Formula, Space group, Theory, Result, measured
1T-ZrS2, P-3m1, diffusion Monte Carlo on cohesion (with LDA's fixed nodes), cohesive energy E_coh from diffusion quantum Monte Carlo 5.68 eV per atom, cohesive energy = 5.98 eV per atom (heats of formation)
Pb2MnO3, "Pmmn, orthorhombic", r2SCAN+U+rVV10, net spin moment 0.00 μ_B/atom, -